crystal, space group, theory, surface energy [J/m2]
MoN2 (0001), "P-6m2, no. 187", r²SCAN, 2.05
Lu3Pd5 (1 0 0), "Cmcm, no. 63", r2SCAN+rVV10, 1.73